Relaxed structures from a DFT study of these cases:
- As on Ga's site with added H near the interface of Al2O3 on cation-terminated In0.5Ga0.5As(001)
- As on Ga's site near the interface of Al2O3 on cation-terminated In0.5Ga0.5As(001)

They can include metastable forms and reference structures, such as a clean host or a free molecule. Learned potentials proposed many of the starting structures, and made any amorphous part.

A periodic cell (Al58As49Ga27H3In28O98, net moment 1 μB), relaxed in r2SCAN:
263
Lattice="11.849 0 0 0 11.7451 0 0.4268 0.5867 31.418" pbc="T T T"
In 6.542 5.622 0.014
In 0.476 0.107 0.055
Ga 9.111 3.13 0.1
O 7.89 10.587 0.132
Ga 2.677 3.301 0.235
In 11.448 6.598 0.27
In 6.148 0.058 0.456
Ga 8.989 9.264 0.846
Ga 2.927 9.164 0.857
As 4.404 4.729 1.506
As 7.671 1.802 1.656
As 10.28 4.704 1.66
As 7.555 7.455 1.745
As 1.703 1.657 1.821
As 1.569 7.457 1.824
As 10.573 10.759 1.874
As 4.445 10.621 2.007
In 0.075 3.209 3.115
In 5.943 3.259 3.071
Ga 9.048 0.344 3.206
Ga 3.129 6.069 3.178
Ga 8.908 6.062 3.242
In 6.026 8.954 3.279
In 0.108 9.104 3.315
Ga 3.029 0.34 3.393
As 1.721 4.622 4.627
As 7.666 10.532 4.615
As 4.486 1.789 4.716
As 10.344 1.802 4.691
As 7.545 4.612 4.686
As 4.359 7.578 4.717
As 10.326 7.558 4.673
As 1.715 10.535 4.791
In 6.063 0.232 6.123
Ga 8.944 3.174 6.143
In 0.128 6.11 6.109
Ga 8.99 9.068 6.12
In 11.927 0.301 6.169
Ga 3.065 3.207 6.16
In 5.998 6.124 6.157
Ga 3.061 9.064 6.219
As 1.717 1.736 7.644
As 7.612 1.71 7.641
As 10.367 4.599 7.553
As 4.413 4.662 7.64
As 1.684 7.588 7.634
As 7.607 7.622 7.589
As 4.456 10.54 7.628
As 10.338 10.539 7.612
Ga 8.99 6.072 8.939
Ga 8.98 0.241 9.095
Ga 3.092 0.256 9.099
In 6.014 3.193 9.107
In 11.934 3.173 9.115
Ga 3.055 6.129 9.086
In 6.026 9.073 9.114
In 11.946 9.088 9.087
As 10.381 7.435 10.402
As 7.621 4.731 10.508
As 4.467 1.71 10.602
As 10.312 1.718 10.598
As 1.687 4.679 10.551
As 4.424 7.579 10.56
As 7.65 10.509 10.594
As 1.671 10.588 10.559
Ga 8.947 8.778 11.82
Ga 3.042 3.204 11.989
Ga 8.998 3.315 11.988
Ga 3.042 9.077 11.957
In 6.13 0.295 12.112
In 11.885 0.267 12.113
In 11.975 6.149 12.061
In 6.042 6.151 12.067
As 10.618 9.924 13.135
As 4.411 10.531 13.391
As 1.621 1.847 13.49
As 4.428 4.642 13.47
As 10.367 4.708 13.545
As 1.757 7.61 13.525
As 7.628 2 13.553
As 7.627 7.61 13.574
H 9.559 10.563 14.012
Ga 3.046 0.306 14.735
As 9.454 0.85 14.739
Ga 3.156 6.162 14.918
In 6.109 9.309 14.962
In 5.887 3.239 15.101
In 12.013 3.385 15.109
Ga 8.998 6.109 15.064
In 11.906 8.812 15.124
As 1.52 10.753 16.171
As 4.518 7.707 16.344
As 7.635 11.03 16.252
As 4.457 1.453 16.354
As 7.566 4.644 16.546
As 1.867 4.809 16.513
As 10.382 2.007 16.689
As 10.335 7.445 16.732
Ga 2.873 9.149 17.391
Ga 8.743 9.24 17.477
Ga 3.079 2.937 17.636
In 6.358 6.562 17.804
In 0.386 0.548 18.014
O 1.526 8.062 18.141
Ga 8.741 3.078 18.163
In 6.12 0.381 18.291
In 0.509 6.234 18.318
O 7.381 8.255 18.367
O 1.619 2.162 18.58
O 4.357 3.359 18.942
O 7.863 1.602 18.962
O 2.803 10.091 19.081
O 8.745 10.233 19.143
H 9.431 4.005 19.197
O 3.386 6.053 19.506
O 4.364 0.73 19.606
Al 1.367 9.035 19.588
O 5.717 10.243 19.731
O 0.742 4.658 19.763
Al 4.6 4.87 19.782
O 6.083 5.878 19.788
Al 7.234 9.338 19.776
O 11.516 9.378 19.842
O 11.664 11.809 19.95
Al 1.166 2.989 20.072
Al 10.204 10.683 20.138
Al 4.051 10.819 20.152
O 11.818 6.995 20.471
Al 4.401 2.274 20.576
Al 8.035 1.51 20.775
O 11.476 2.541 20.815
O 6.293 2.233 20.93
O 2.295 8.355 20.938
Al 3.124 6.845 20.993
O 9.598 0.526 21.136
O 2.62 2.959 21.081
O 7.237 8.229 21.196
Al 0.483 5.546 21.252
Al 11.032 8.375 21.338
O 4.774 4.06 21.372
Al 6.227 6.743 21.364
O 9.617 9.576 21.42
O 8.584 3.124 21.544
Al 11.442 0.886 21.645
O 3.21 10.646 21.803
Al 6.729 3.717 21.935
O 7.366 11.95 21.93
Al 10.317 3.32 21.953
O 2.151 5.69 21.99
O 4.577 6.954 21.987
O 4.321 1.23 22.178
O 10.987 4.94 22.24
O 1.274 0.952 22.385
Al 3.097 4.104 22.428
O 6.948 5.467 22.368
O 9.93 7.42 22.473
Al 8.526 8.578 22.499
O 0.368 9.076 22.522
Al 2.184 9.27 22.47
Al 6.003 1.115 22.615
Al 9.004 11.514 22.816
Al 2.895 12.129 22.818
O 10.89 11.466 23.043
O 11.039 2.333 23.245
O 6.53 2.722 23.384
Al 10.303 6.058 23.498
O 1.634 3.767 23.603
O 2.91 8.116 23.633
O 4.188 4.763 23.698
O 8.578 9.986 23.678
Al 1.073 2.079 23.796
Al 3.841 6.576 23.804
O 7.639 7.708 23.835
Al 11.834 10.242 23.822
O 8.854 1.189 23.959
Al 7.284 6.015 24.057
O 1.818 10.349 24.075
O 8.973 5.198 24.243
O 6.187 0.474 24.38
O 2.82 1.299 24.363
O 11.785 6.378 24.44
Al 7.346 1.792 24.616
Al 1.214 5.125 24.727
O 5.325 6.827 24.722
Al 10.34 1.683 24.896
Al 2.43 8.994 25.098
Al 8.204 8.952 25.1
O 12.119 1.463 25.235
Al 5.069 4.632 25.236
O 11.048 9.562 25.238
O 6.826 4.793 25.253
O 2.663 5.956 25.252
O 6.382 9.552 25.395
O 9.504 7.571 25.555
Al 8.563 4.149 25.707
Al 11.434 7.779 25.708
O 10.263 3.363 25.776
Al 3.718 1.457 25.885
Al 5.426 8.166 25.894
Al 6.099 11.23 25.851
O 4.659 3.015 25.965
O 7.852 2.53 26.083
O 1.274 8.322 26.216
O 3.758 8.761 26.215
O 9.775 0.5 26.27
O 1.065 4.309 26.305
O 4.593 11.797 26.544
O 8.618 9.703 26.7
Al 10.311 10.509 26.7
Al 0.765 1.05 26.842
O 4.565 5.353 26.896
Al 2.652 5.107 27.017
O 11.17 6.565 27.049
O 2.421 1.488 27.127
Al 11.447 3.667 27.084
Al 9.406 6.648 27.054
O 6.601 7.471 27.078
O 12.122 11.175 27.061
O 6.969 12.052 27.202
O 8.756 5.037 27.257
Al 8.485 1.27 27.365
Al 2.627 8.096 27.595
Al 4.889 3.658 27.735
O 11.574 2.071 27.868
O 1.949 6.452 27.982
Al 7.655 8.832 28.035
Al 5.63 6.326 28.12
O 3.135 3.81 28.206
O 10.845 9.447 28.21
Al 12.138 6.202 28.446
O 4.194 7.555 28.401
O 6.08 9.705 28.442
Al 5.439 12.099 28.355
O 4.942 2.087 28.469
O 8.847 2.654 28.545
O 6.301 4.605 28.471
O 8.888 7.457 28.465
Al 12.233 10.416 28.619
Al 8.047 4.209 28.72
O 11.774 4.492 28.684
O 1.982 9.523 28.687
Al 3.109 1.952 28.76
O 9.254 12.037 28.813
Al 10.563 1.421 29.22
O 3.736 11.899 29.15
Al 5.215 8.558 29.43
Al 10.015 8.467 29.459
O 8.458 9.492 29.523
O 6.208 7.106 29.742
O 11.459 7.179 29.677
O 11.763 11.774 29.715
Al 3.045 10.469 29.763
Al 8.094 11.149 29.789
O 6.54 12.022 29.831
O 1.742 2.129 29.915
Al 0.656 3.532 30.018
O 8.347 4.741 30.434
O 10.91 2.675 30.57
O 4.197 9.372 30.584
H 4.144 3.241 30.683
O 1.507 4.647 31.066
O 10.473 8.798 31.18
O 2.152 10.771 31.247

A periodic cell (Al58As49Ga27H3In28O98, charge +1), relaxed in r2SCAN:
263
Lattice="11.849 0 0 0 11.7451 0 0.4268 0.5867 31.418" pbc="T T T"
In 6.544 5.629 0.017
In 0.469 0.115 0.052
Ga 9.112 3.143 0.102
O 7.887 10.599 0.131
Ga 2.669 3.313 0.237
In 11.445 6.608 0.272
In 6.142 0.069 0.446
Ga 8.989 9.282 0.847
Ga 2.922 9.18 0.857
As 4.391 4.753 1.506
As 7.647 1.828 1.645
As 10.264 4.726 1.663
As 7.542 7.478 1.742
As 1.683 1.674 1.823
As 1.558 7.48 1.824
As 10.556 10.795 1.882
As 4.43 10.649 2.001
In 0.056 3.232 3.109
In 5.926 3.283 3.068
Ga 9.017 0.391 3.198
Ga 3.117 6.098 3.173
Ga 8.89 6.09 3.239
In 6.007 8.98 3.267
In 0.093 9.126 3.304
Ga 3.012 0.363 3.389
As 1.694 4.658 4.614
As 7.636 10.576 4.601
As 4.461 1.82 4.715
As 10.295 1.864 4.693
As 7.521 4.647 4.689
As 4.336 7.616 4.716
As 10.302 7.594 4.668
As 1.689 10.562 4.787
In 6.036 0.265 6.119
In 11.862 0.322 6.118
Ga 3.029 3.243 6.135
In 0.104 6.142 6.096
In 5.973 6.163 6.147
Ga 8.962 9.12 6.092
Ga 8.922 3.252 6.174
Ga 3.033 9.097 6.216
As 7.594 1.742 7.641
As 1.617 1.785 7.576
As 4.372 4.704 7.619
As 10.324 4.719 7.606
As 1.649 7.618 7.634
As 7.573 7.699 7.565
As 4.414 10.582 7.632
As 10.307 10.564 7.608
Ga 2.966 0.305 9.005
Ga 8.97 6.26 8.989
Ga 8.961 0.274 9.088
In 5.982 3.237 9.063
In 11.886 3.221 9.093
Ga 3.018 6.157 9.077
In 5.995 9.109 9.11
In 11.892 9.093 9.082
As 7.594 4.828 10.42
As 4.294 1.78 10.452
As 1.625 4.724 10.547
As 1.634 10.581 10.534
As 10.302 1.736 10.598
As 4.392 7.603 10.555
As 10.326 7.618 10.587
As 7.617 10.556 10.599
In 5.885 0.3 11.86
Ga 8.938 3.38 11.86
Ga 2.996 3.256 11.96
In 6.021 6.165 12.039
Ga 2.98 9.062 11.952
In 11.928 0.282 12.078
In 11.903 6.133 12.094
Ga 8.935 9.037 12.059
As 7.128 2.257 13.046
As 4.401 10.498 13.352
As 1.678 1.818 13.481
As 4.344 4.723 13.459
As 1.656 7.642 13.538
As 10.335 4.59 13.555
As 7.661 7.544 13.582
As 10.453 10.358 13.571
H 8.071 1.389 13.894
Ga 3.092 12.009 14.736
Ga 3.036 6.163 14.918
In 6.044 9.149 14.862
In 5.839 3.319 15.041
As 9.218 11.959 14.983
In 11.937 3.158 15.112
Ga 9.029 6.028 15.077
In 11.881 8.872 15.182
As 1.657 10.675 16.206
As 4.524 1.451 16.332
As 7.593 10.72 16.329
As 4.542 7.58 16.374
As 7.649 4.5 16.535
As 1.796 4.682 16.471
As 10.529 1.44 16.661
As 10.402 7.345 16.743
Ga 2.946 9.051 17.437
Ga 3.107 2.899 17.646
Ga 8.839 9.052 17.565
In 6.441 6.434 17.806
Ga 8.889 2.761 17.99
O 1.564 7.989 18.146
In 0.65 0.345 18.176
In 6.083 0.436 18.326
In 0.591 6.144 18.323
O 7.387 8.171 18.395
O 1.67 2.121 18.615
O 7.874 1.471 18.935
O 4.379 3.336 18.942
H 9.743 3.645 18.937
O 2.795 10.047 19.1
O 8.781 10.162 19.141
O 3.387 6.017 19.517
O 4.324 0.716 19.606
Al 1.356 8.937 19.605
O 5.746 10.284 19.637
O 0.767 4.622 19.792
Al 4.61 4.842 19.796
O 6.096 5.842 19.794
Al 7.239 9.316 19.763
O 11.501 9.322 19.792
Al 1.19 2.953 20.099
O 11.747 11.731 20.058
Al 10.232 10.655 20.156
Al 4.047 10.799 20.154
O 11.89 6.987 20.483
Al 4.409 2.253 20.601
Al 8.055 1.471 20.765
O 11.499 2.501 20.818
O 6.313 2.197 20.891
O 2.332 8.329 20.948
Al 3.147 6.814 21.009
O 9.619 0.494 21.119
O 2.646 2.937 21.104
O 7.23 8.231 21.193
Al 0.513 5.525 21.274
Al 11.044 8.346 21.339
O 4.801 4.025 21.378
Al 6.246 6.723 21.369
O 9.643 9.555 21.433
O 8.608 3.102 21.486
Al 11.466 0.867 21.694
O 3.241 10.623 21.808
Al 10.336 3.293 21.942
Al 6.747 3.689 21.909
O 7.382 11.915 21.918
O 2.178 5.666 22.009
O 4.601 6.931 21.989
O 4.348 1.195 22.182
O 11.001 4.916 22.233
O 1.302 0.933 22.411
O 6.974 5.439 22.354
Al 3.113 4.081 22.456
O 9.937 7.388 22.455
Al 8.537 8.559 22.5
O 0.385 9.072 22.504
Al 2.205 9.253 22.472
Al 6.027 1.076 22.624
Al 9.017 11.489 22.822
Al 2.919 12.1 22.844
O 10.895 11.447 23.061
O 11.053 2.302 23.235
O 6.563 2.69 23.355
Al 10.316 6.036 23.495
O 1.644 3.752 23.614
O 2.923 8.099 23.635
O 4.208 4.747 23.705
O 8.583 9.963 23.677
Al 1.106 2.061 23.818
Al 3.845 6.556 23.819
O 7.644 7.683 23.822
Al 11.85 10.224 23.823
O 8.866 1.176 23.947
Al 7.309 5.985 24.047
O 1.839 10.337 24.067
O 8.989 5.17 24.233
O 2.846 1.294 24.373
O 11.796 6.364 24.435
O 6.208 12.199 24.38
Al 7.362 1.778 24.615
Al 1.222 5.112 24.739
O 5.327 6.805 24.736
Al 10.352 1.666 24.897
Al 8.205 8.931 25.101
Al 2.444 8.98 25.102
O 12.13 1.451 25.241
O 6.842 4.776 25.248
O 11.058 9.544 25.234
Al 5.083 4.642 25.253
O 2.673 5.942 25.255
O 6.387 9.534 25.389
O 9.506 7.552 25.547
Al 8.579 4.134 25.708
Al 11.442 7.766 25.709
O 10.277 3.351 25.77
Al 3.733 1.458 25.903
Al 5.431 8.152 25.902
Al 6.109 11.213 25.857
O 4.673 3.017 25.972
O 7.866 2.517 26.081
O 1.283 8.31 26.212
O 3.766 8.752 26.221
O 1.074 4.301 26.314
O 9.78 12.232 26.264
O 4.602 11.788 26.543
O 8.622 9.689 26.696
Al 10.316 10.497 26.701
Al 0.771 1.043 26.854
O 4.571 5.352 26.91
Al 2.658 5.101 27.031
O 2.426 1.487 27.133
Al 11.451 3.662 27.088
Al 9.41 6.643 27.057
O 11.175 6.561 27.05
O 6.607 7.462 27.084
O 12.126 11.167 27.062
O 6.976 12.043 27.201
O 8.768 5.027 27.256
Al 8.491 1.258 27.365
Al 2.63 8.092 27.604
Al 4.898 3.654 27.744
O 11.575 2.067 27.871
O 1.949 6.448 27.987
Al 7.656 8.826 28.037
Al 5.635 6.324 28.133
O 3.144 3.806 28.217
O 10.844 9.445 28.213
O 4.196 7.553 28.41
O 6.078 9.704 28.436
Al 5.44 12.09 28.354
O 4.947 2.08 28.47
O 8.861 2.649 28.546
O 6.311 4.602 28.476
Al 12.138 6.201 28.453
O 8.891 7.454 28.466
Al 12.229 10.415 28.626
Al 8.057 4.205 28.722
O 11.772 4.491 28.685
O 1.979 9.52 28.69
Al 3.113 1.95 28.768
O 9.254 12.03 28.81
Al 10.551 1.429 29.221
O 3.736 11.897 29.151
Al 5.215 8.562 29.434
Al 10.013 8.467 29.463
O 8.454 9.488 29.527
O 6.213 7.111 29.746
O 11.455 7.18 29.681
O 11.756 11.778 29.716
Al 3.041 10.47 29.762
Al 8.093 11.147 29.788
O 6.539 12.017 29.827
O 1.743 2.133 29.921
Al 0.653 3.534 30.021
O 8.351 4.748 30.433
O 10.907 2.681 30.576
O 4.197 9.378 30.587
H 4.144 3.248 30.696
O 1.499 4.656 31.067
O 10.474 8.811 31.184
O 2.145 10.779 31.243

A periodic cell (Al58As49Ga27H3In28O98, charge +2, net moment 1 μB), relaxed in r2SCAN:
263
Lattice="11.849 0 0 0 11.7451 0 0.4268 0.5867 31.418" pbc="T T T"
In 0.475 0.11 0.043
In 6.538 5.624 -0.001
Ga 9.103 3.134 0.094
O 7.895 10.599 0.138
Ga 2.665 3.303 0.223
In 11.453 6.587 0.261
In 6.143 0.053 0.461
Ga 2.916 9.154 0.843
Ga 8.989 9.266 0.837
As 4.407 4.72 1.494
As 7.673 1.795 1.654
As 10.279 4.697 1.655
As 7.558 7.446 1.731
As 1.709 1.645 1.813
As 1.573 7.44 1.818
As 10.58 10.754 1.867
As 4.439 10.602 2
In 0.069 3.189 3.097
In 5.943 3.249 3.056
Ga 9.052 0.333 3.195
Ga 3.136 6.051 3.164
Ga 8.906 6.051 3.23
In 6.023 8.932 3.261
In 0.108 9.086 3.297
Ga 3.029 0.321 3.384
As 1.725 4.596 4.603
As 7.676 10.501 4.592
As 4.487 1.775 4.7
As 10.341 1.791 4.687
As 7.547 4.597 4.676
As 10.323 7.546 4.661
As 4.363 7.556 4.709
As 1.713 10.51 4.78
In 6.086 0.212 6.083
In 11.917 0.27 6.147
Ga 3.062 3.182 6.144
Ga 8.944 3.164 6.139
In 0.134 6.082 6.077
In 6.003 6.101 6.149
Ga 8.987 9.04 6.119
Ga 3.06 9.034 6.204
As 10.369 4.599 7.54
As 1.7 1.713 7.616
As 7.612 1.69 7.624
As 4.409 4.638 7.624
As 1.677 7.551 7.612
As 7.613 7.584 7.597
As 4.479 10.518 7.577
As 10.326 10.518 7.606
Ga 3.111 0.228 9.022
Ga 9.003 6.04 8.966
Ga 8.978 0.23 9.089
In 11.921 3.15 9.093
In 6.007 3.16 9.088
Ga 3.045 6.09 9.072
In 6.025 9.047 9.09
In 11.91 9.019 9.056
As 1.728 10.502 10.436
As 7.643 4.649 10.507
As 1.664 4.65 10.543
As 10.348 7.433 10.453
As 4.418 7.545 10.529
As 4.41 1.699 10.559
As 10.327 1.688 10.602
As 7.623 10.511 10.57
In 0.204 0.224 11.946
Ga 8.956 8.86 11.852
Ga 3.004 8.998 11.93
In 6.038 0.254 12.039
Ga 3.013 3.179 11.991
Ga 9.008 3.246 12.036
In 6.087 6.135 11.995
In 11.954 6.088 12.073
As 10.699 10.02 13.068
As 4.34 10.492 13.343
As 4.464 4.639 13.392
As 1.611 1.794 13.505
As 7.472 1.941 13.518
As 1.697 7.591 13.538
As 7.616 7.611 13.534
As 10.327 4.678 13.585
H 9.776 10.939 13.891
Ga 3.182 6.132 14.82
Ga 3.009 11.961 14.767
In 5.976 9.187 14.873
As 8.865 0.558 15.029
In 11.737 3.074 15.13
In 5.862 3.275 15.106
Ga 8.989 6.173 15.08
In 11.765 8.78 15.094
As 1.968 4.432 16.193
As 1.458 10.665 16.173
As 4.534 1.355 16.321
As 7.414 10.881 16.347
As 4.451 7.638 16.412
As 7.604 4.617 16.531
As 10.282 1.539 16.732
As 10.322 7.423 16.773
Ga 2.803 9.13 17.479
Ga 8.802 9.207 17.502
Ga 3.156 2.757 17.646
In 6.431 6.552 17.777
Ga 8.823 2.969 18.074
In 1.639 5.819 18.234
O 1.521 7.899 18.201
O 7.339 8.309 18.344
In 6.092 0.481 18.378
In 1.174 11.764 18.527
O 1.68 2.076 18.648
O 4.348 3.4 18.935
O 7.836 1.583 18.967
O 2.836 10.306 18.981
H 9.528 3.885 19.105
O 8.732 10.261 19.14
O 3.362 6.058 19.527
O 4.32 0.807 19.631
Al 0.914 8.41 19.743
O 5.735 10.351 19.698
O 0.805 4.684 19.787
Al 4.641 4.879 19.797
O 6.06 5.942 19.776
O 11.294 9.319 19.806
Al 7.224 9.389 19.761
Al 1.178 2.974 20.101
O 11.753 11.734 20.131
Al 10.167 10.753 20.156
Al 4.058 10.875 20.165
Al 4.398 2.316 20.645
O 11.903 7.138 20.678
Al 8.037 1.541 20.785
O 11.484 2.57 20.82
O 2.324 8.41 20.848
O 6.29 2.273 20.935
O 9.613 0.588 21.117
O 2.632 2.983 21.111
Al 3.147 6.9 21.057
O 7.213 8.291 21.189
Al 0.483 5.578 21.273
O 4.77 4.101 21.383
Al 6.247 6.779 21.367
O 8.582 3.164 21.534
Al 10.9 8.485 21.466
O 9.539 9.727 21.516
Al 11.447 0.932 21.722
O 3.225 10.682 21.791
Al 10.314 3.355 21.949
O 7.368 11.973 21.922
Al 6.767 3.74 21.958
O 2.165 5.721 21.983
O 4.604 6.988 21.98
O 4.329 1.242 22.21
O 10.948 4.999 22.207
O 1.29 0.992 22.422
O 6.953 5.5 22.368
Al 2.171 9.325 22.409
Al 3.087 4.138 22.458
O 9.84 7.486 22.495
Al 8.432 8.659 22.549
O 0.351 9.189 22.494
Al 6.011 1.126 22.645
Al 9.001 11.518 22.821
Al 2.898 12.137 22.869
O 10.873 11.527 23.1
O 11.043 2.365 23.234
O 6.534 2.742 23.395
Al 10.262 6.107 23.5
O 1.615 3.819 23.603
O 2.876 8.136 23.571
O 4.182 4.791 23.717
O 8.526 10.037 23.739
Al 1.096 2.122 23.828
O 8.847 1.226 23.94
Al 3.818 6.601 23.86
O 7.592 7.75 23.855
Al 11.853 10.32 23.852
O 1.848 10.403 24.047
Al 7.242 6.055 24.078
O 8.947 5.234 24.241
O 6.191 0.492 24.392
O 2.824 1.346 24.389
O 11.764 6.422 24.412
Al 7.35 1.81 24.634
Al 1.188 5.172 24.739
O 5.322 6.866 24.724
Al 10.335 1.7 24.889
Al 2.428 9.017 25.059
Al 8.18 8.979 25.143
O 12.116 1.49 25.24
Al 5.071 4.608 25.246
O 2.64 6.008 25.246
O 11.044 9.595 25.229
O 6.815 4.808 25.256
O 6.373 9.578 25.424
O 9.491 7.599 25.551
Al 8.562 4.172 25.704
Al 11.421 7.819 25.704
O 10.263 3.39 25.759
Al 3.715 1.468 25.918
Al 5.422 8.191 25.916
Al 6.095 11.253 25.87
O 4.666 3.012 25.979
O 7.853 2.556 26.093
O 1.27 8.354 26.18
O 3.747 8.785 26.177
O 9.764 0.523 26.26
O 1.061 4.338 26.304
O 4.586 11.806 26.56
O 8.617 9.724 26.728
Al 10.302 10.536 26.71
Al 0.757 1.074 26.852
O 4.556 5.359 26.882
Al 2.649 5.127 27.028
O 11.169 6.591 27.034
O 2.412 1.504 27.146
Al 11.437 3.69 27.081
Al 9.403 6.67 27.053
O 6.619 7.479 27.07
O 12.109 11.199 27.054
O 6.962 12.082 27.211
O 8.76 5.055 27.255
Al 8.482 1.289 27.37
Al 2.622 8.125 27.566
Al 4.884 3.671 27.748
O 11.563 2.097 27.867
O 1.945 6.484 27.968
Al 5.636 6.336 28.103
Al 7.661 8.841 28.057
O 3.13 3.83 28.213
O 10.849 9.458 28.207
Al 12.136 6.225 28.433
O 4.204 7.581 28.35
Al 5.436 12.119 28.373
O 4.934 2.104 28.485
O 8.854 2.669 28.55
O 6.302 4.619 28.458
O 8.892 7.468 28.473
O 6.088 9.712 28.45
Al 12.232 10.433 28.611
Al 8.048 4.222 28.715
O 11.772 4.516 28.678
O 1.983 9.545 28.663
Al 3.103 1.967 28.778
O 9.253 12.046 28.807
Al 10.553 1.442 29.218
O 3.734 11.915 29.168
Al 5.207 8.563 29.419
Al 10.025 8.478 29.463
O 8.467 9.501 29.542
O 6.191 7.107 29.732
O 11.463 7.193 29.671
O 11.761 11.793 29.705
Al 3.04 10.477 29.756
Al 8.098 11.16 29.793
O 6.543 12.032 29.837
O 1.734 2.15 29.924
Al 0.643 3.551 30.016
O 8.339 4.747 30.433
O 10.903 2.691 30.57
O 4.183 9.366 30.572
H 4.137 3.249 30.674
O 1.494 4.66 31.074
O 10.483 8.797 31.187
O 2.139 10.762 31.24
